Computed values

Q: What does DFT-r2SCAN give for the (111) surface of In4GeS4 (Pa-3) (ending in half a plane of S over 3 S, from the bulk band edges)?
A: The electron affinity is 5.1 eV.

Task: estimate the DFT-HSE06 result for the (10-1) surface of Sb3AsTe6 (P21/m) (ending in Te over Sb, from the bulk band edges).
Answer: electron affinity 4.6 eV

Q: What does DFT-HSE06 give for YPS (001) (Pnma, No. 62) (outermost layer S, subsurface S and Y, from the bulk band edges)?
A: The electron affinity is 5.0 eV.

Q: What does DFT-r2SCAN give for KGdPdO3 (20-1) (C2/m, No. 12) (outermost layer O, subsurface K, from the bulk band edges)?
A: The electron affinity is 3.5 eV.

Q: What does DFT-r2SCAN give for the (100) surface of Ba5ZrN4F2 (Amm2) (ending in BaF2 over Ba2N, from the bulk band edges) (remark: The ionisation energy lies outside the usual range, so it may be wrong)?
A: The electron affinity is 0.4 eV.

Q: What does DFT-r2SCAN give for Sr2SnO4 (010) (Cmce, No. 64) (outermost layer O, subsurface Sr, from the bulk band edges)?
A: The electron affinity is 0.9 eV.

Q: What does r²SCAN+rVV10 give for the (010) surface of BaLaBi2S6 (P21/c) (ending in BaS over BaS, from the bulk band edges)?
A: The electron affinity is 3.1 eV.

Task: estimate the r²SCAN+rVV10 result for ZnSb2F12 (011) (P-1, No. 2) (outermost layer F, subsurface F and F, from the bulk band edges).
Answer: electron affinity 6.4 eV

Q: What does r²SCAN+rVV10 give for Sr2ZrTe4 (010) (Pbam, No. 55) (outermost layer Sr, subsurface Te, from the bulk band edges)?
A: The electron affinity is 4.2 eV.

Task: estimate the DFT-r2SCAN result for the (010) surface of Ga2GeO4 (Ama2) (ending in 2 Ga over 3 O, from the bulk band edges).
Answer: electron affinity 2.5 eV

Task: estimate the DFT-r2SCAN result for Ca7NbSi2N9 (101) (P2_1/m, No. 11) (outermost layer N, subsurface Ca, from the bulk band edges).
Answer: electron affinity 1.3 eV

Q: What does DFT-HSE06 give for HgCd3Se4 (110) (P-43m, No. 215) (outermost layer HgCdSe2, subsurface Cd2Se2, from the bulk band edges)?
A: The electron affinity is 5.1 eV.

Task: estimate the DFT-r2SCAN result for thortveitite-type Zn2P2O7 (010) (outermost layer Zn, subsurface 2 O, from the bulk band edges).
Answer: electron affinity 2.6 eV

Q: What does DFT-HSE06 give for Tl2PbGeS4 (010) (P2_1/c, No. 14) (outermost layer Tl, subsurface S, 2 S (out of GeS2), Ge (out of GeS2), TlPb, S, S, TlPb, Tl, S, GeS2 and GeS2, from the bulk band edges)?
A: The electron affinity is 3.5 eV.

Task: estimate the r²SCAN+rVV10 result for Ba2Ca2Bi2O (210) (I4/mmm, No. 139) (outermost layer Ba2Ca2Bi2O, subsurface Ba2Ca2Bi2O, from the bulk band edges).
Answer: electron affinity 2.7 eV

Task: estimate the DFT-HSE06 result for Cs2PaF7 (20-1) (C2/c, No. 15) (outermost layer F, subsurface F, from the bulk band edges).
Answer: electron affinity 3.4 eV

Task: estimate the DFT-HSE06 result for Zn2SnGeP4 (101) (I-4, No. 82) (outermost layer Zn, subsurface P, from the bulk band edges).
Answer: electron affinity 3.5 eV

Q: What does DFT-HSE06 give for the (101) surface of Ag2GaAlTe4 (I-4) (ending in Te over Al, from the bulk band edges)?
A: The electron affinity is 3.9 eV.

Task: estimate the DFT-HSE06 result for KY2CuS4 (001) (Cmcm, No. 63) (outermost layer a half-occupied layer of KCuS, subsurface S, from the bulk band edges).
Answer: electron affinity 3.3 eV

Q: What does r²SCAN+rVV10 give for K3NbS4 (011) (Pnma, No. 62) (outermost layer S, subsurface S, from the bulk band edges)?
A: The electron affinity is 3.3 eV.

Q: What does DFT-HSE06 give for In2TiO5 (101) (Pnma, No. 62) (outermost layer TiO2, subsurface InO, from the bulk band edges)?
A: The electron affinity is 4.0 eV.

Q: What does DFT-HSE06 give for cristobalite-type BAsO4 (112) (I-4, No. 82) (outermost layer O, subsurface BAs, from the bulk band edges)?
A: The electron affinity is 4.9 eV.

Task: estimate the DFT-r2SCAN result for SrSnS3 (100) (Pnma, No. 62) (outermost layer S, subsurface Sr, from the bulk band edges).
Answer: electron affinity 5.0 eV

Task: estimate the DFT-HSE06 result for cubic ZrOS (111) (outermost layer 3 O, subsurface Zr, from the bulk band edges).
Answer: electron affinity 3.2 eV

Task: estimate the DFT-HSE06 result for tetragonal YPO4 (100) (outermost layer O, subsurface YPO2, from the bulk band edges).
Answer: electron affinity 1.0 eV

Q: What does r²SCAN+U give for beta-CrAsO4 (110) (outermost layer O (out of 3 O), subsurface 2 O (out of 3 O) and O, from the bulk band edges)?
A: The electron affinity is 5.2 eV.

Task: estimate the DFT-r2SCAN result for SrAl4O7 (100) (Pmn2_1, No. 31) (outermost layer Al, subsurface 2 O, from the bulk band edges).
Answer: electron affinity 2.4 eV

Q: What does DFT-r2SCAN give for the (120) surface of PtSnS (Pca21) (ending in Pt over Sn2S2, from the bulk band edges)?
A: The electron affinity is 4.7 eV.

Task: estimate the DFT-r2SCAN result for Ba3Si4P6 (10-1) (P2_1/m, No. 11) (outermost layer a half-occupied layer of Ba, subsurface Si, from the bulk band edges).
Answer: electron affinity 2.0 eV

Task: estimate the DFT-r2SCAN result for tetragonal WO3 (100) (P4/ncc, No. 130) (outermost layer a half-occupied layer of WO, subsurface O, from the bulk band edges).
Answer: electron affinity 7.2 eV
In experiments on WO3 (P21/c), the electron affinity is 6.4 eV.

Q: What does r²SCAN+rVV10 give for Ba2SiTe2S2 (001) (P2_1/m, No. 11) (outermost layer Ba, subsurface Te, from the bulk band edges)?
A: The electron affinity is 2.0 eV.

Q: What does r²SCAN+rVV10 give for Ba3YScS6 (01-12) (R-3c, No. 167) (outermost layer a half-occupied layer of BaY, subsurface S, from the bulk band edges)?
A: The electron affinity is 1.4 eV.